According to DFT (r2SCAN), Ti2Si (I4/mcm, no. 140) has a resistivity rise at 300 K of 0.40 % per K, a resistivity at 77 K of 2.4 μΩ cm, a resistivity of 8nm wire along best of three axes at 300 K of 27 μΩ cm, a current weighted mean free path at 300 K of 9.0 nm, a Drude lifetime at 300 K of 19 fs and an electronic thermal conductivity by Wiedemann Franz at 300 K of 28 W/(m K).
According to DFT (r2SCAN), InCuSm (P-62m, no. 189) has a resistivity rise at 300 K of 0.34 % per K, a resistivity at 77 K of 7.8 μΩ cm, a resistivity of 8nm wire along best of three axes at 300 K of 28 μΩ cm, a current weighted mean free path at 300 K of 6.2 nm, a Drude lifetime at 300 K of 11 fs and an electronic thermal conductivity by Wiedemann Franz at 300 K of 19 W/(m K).
According to DFT (r2SCAN), RhTiSi (Pnma, no. 62) has a resistivity rise at 300 K of 0.38 % per K, a resistivity at 77 K of 16 μΩ cm, a resistivity of 8nm wire along best of three axes at 300 K of 100 μΩ cm, a current weighted mean free path at 300 K of 1.4 nm, a Drude lifetime at 300 K of 5.8 fs and an electronic thermal conductivity by Wiedemann Franz at 300 K of 6.4 W/(m K).
At the DFT (r2SCAN) level, trigonal barium disilicide (P-3m1, no. 164) shows a resistivity rise at 300 K of 0.39 % per K, a resistivity at 77 K of 4.0 μΩ cm, a resistivity of 8nm wire along best of three axes at 300 K of 58 μΩ cm, a current weighted mean free path at 300 K of 9.3 nm, a Drude lifetime at 300 K of 13 fs and an electronic thermal conductivity by Wiedemann Franz at 300 K of 23 W/(m K).
At the DFT (r2SCAN) level, Al12Mo (Im-3, no. 204) shows a resistivity rise at 300 K of 0.40 % per K, a resistivity at 77 K of 2.1 μΩ cm, a resistivity of 8nm wire along best of three axes at 300 K of 50 μΩ cm, a current weighted mean free path at 300 K of 11 nm, a Drude lifetime at 300 K of 15 fs and an electronic thermal conductivity by Wiedemann Franz at 300 K of 33 W/(m K).
According to DFT (r2SCAN), Ni2Dy5Sb (I4/mcm, no. 140) has a resistivity rise at 300 K of 0.34 % per K, a resistivity at 77 K of 44 μΩ cm, a resistivity of 8nm wire along best of three axes at 300 K of 190 μΩ cm, a current weighted mean free path at 300 K of 1.6 nm, a Drude lifetime at 300 K of 5.8 fs and an electronic thermal conductivity by Wiedemann Franz at 300 K of 3.8 W/(m K).
At the PBEsol+SOC level, Cd2Au4Sr (I4/mmm, no. 139) shows a resistivity rise at 300 K of 0.34 % per K, a resistivity at 77 K of 3.0 μΩ cm, a resistivity of 8nm wire along best of three axes at 300 K of 30 μΩ cm, a current weighted mean free path at 300 K of 15 nm, a Drude lifetime at 300 K of 16 fs and an electronic thermal conductivity by Wiedemann Franz at 300 K of 55 W/(m K).
At the DFT (PBEsol) level, Ga7Co2Mg3 (C2/c, no. 15) shows a resistivity rise at 300 K of 0.36 % per K, a resistivity at 77 K of 6.3 μΩ cm, a resistivity of 8nm wire along best of three axes at 300 K of 41 μΩ cm, a current weighted mean free path at 300 K of 5.7 nm, a Drude lifetime at 300 K of 12 fs and an electronic thermal conductivity by Wiedemann Franz at 300 K of 19 W/(m K).
At the DFT (r2SCAN) level, AuPdSr2As2 (P-6m2, no. 187) shows a resistivity rise at 300 K of 0.35 % per K, a resistivity at 77 K of 3.5 μΩ cm, a resistivity of 8nm wire along best of three axes at 300 K of 25 μΩ cm, a current weighted mean free path at 300 K of 18 nm, a Drude lifetime at 300 K of 20 fs and an electronic thermal conductivity by Wiedemann Franz at 300 K of 38 W/(m K).
At the PBEsol+SOC level, Ir2Si (Pnma) shows a resistivity rise at 300 K of 0.36 % per K, a resistivity at 77 K of 11 μΩ cm, a resistivity of 8nm wire along best of three axes at 300 K of 71 μΩ cm, a current weighted mean free path at 300 K of 3.3 nm, a Drude lifetime at 300 K of 10 fs and an electronic thermal conductivity by Wiedemann Franz at 300 K of 11 W/(m K).
At the PBEsol+SOC level, SnRhTh (P-62m, no. 189) shows a resistivity rise at 300 K of 0.34 % per K, a resistivity at 77 K of 9.4 μΩ cm, a resistivity of 8nm wire along best of three axes at 300 K of 47 μΩ cm, a current weighted mean free path at 300 K of 12 nm, a Drude lifetime at 300 K of 25 fs and an electronic thermal conductivity by Wiedemann Franz at 300 K of 16 W/(m K).
At the DFT (r2SCAN) level, Tl2Li5 (R-3m, no. 166) shows a resistivity rise at 300 K of 0.36 % per K, a resistivity at 77 K of 3.6 μΩ cm, a resistivity of 8nm wire along best of three axes at 300 K of 33 μΩ cm, a current weighted mean free path at 300 K of 7.0 nm, a Drude lifetime at 300 K of 7.4 fs and an electronic thermal conductivity by Wiedemann Franz at 300 K of 37 W/(m K).
At the DFT (r2SCAN) level, Sn3NiSr (I4mm, no. 107) shows a resistivity rise at 300 K of 0.35 % per K, a resistivity at 77 K of 4.1 μΩ cm, a resistivity of 8nm wire along best of three axes at 300 K of 40 μΩ cm, a current weighted mean free path at 300 K of 10 nm, a Drude lifetime at 300 K of 13 fs and an electronic thermal conductivity by Wiedemann Franz at 300 K of 35 W/(m K).
According to PBEsol+SOC, Ga2Ta3 (P4/mbm, no. 127) has a resistivity rise at 300 K of 0.36 % per K, a resistivity at 77 K of 3.1 μΩ cm, a resistivity of 8nm wire along best of three axes at 300 K of 22 μΩ cm, a current weighted mean free path at 300 K of 11 nm, a Drude lifetime at 300 K of 20 fs and an electronic thermal conductivity by Wiedemann Franz at 300 K of 40 W/(m K).
According to DFT (r2SCAN), Rh3W (P63/mmc, no. 194) has a resistivity rise at 300 K of 0.37 % per K, a resistivity at 77 K of 2.7 μΩ cm, a resistivity of 8nm wire along best of three axes at 300 K of 25 μΩ cm, a current weighted mean free path at 300 K of 6.5 nm, a Drude lifetime at 300 K of 11 fs and an electronic thermal conductivity by Wiedemann Franz at 300 K of 34 W/(m K).
According to DFT (r2SCAN), Ir2BaP2 (I4/mmm, no. 139) has a resistivity rise at 300 K of 0.37 % per K, a resistivity at 77 K of 6.1 μΩ cm, a resistivity of 8nm wire along best of three axes at 300 K of 52 μΩ cm, a current weighted mean free path at 300 K of 4.4 nm, a Drude lifetime at 300 K of 7.0 fs and an electronic thermal conductivity by Wiedemann Franz at 300 K of 20 W/(m K).